Computed values

With DFT-r2SCAN, we obtain for an O atom (bonded to 1 In and 2 Zn; to 2 In and 2 Zn without the defect; 3.05 Å from the defect) at an O vacancy (charge 0; the missing O was bonded to 3 In and 1 Zn; nearest metals In at 1.8 Å, In at 2.0 Å, Zn at 2.5 Å, In at 2.7 Å and In at 3.5 Å) in amorphous ternary oxide containing indium and zinc in a mole ratio of 1 to 3 (remark: such values missed their lab check; a learned potential made the glass; it may ionize in a larger cell) a ¹⁷O quadrupolar coupling constant C_Q of -4.29 MHz and an asymmetry η_Q of the quadrupole coupling tensor of 0.89.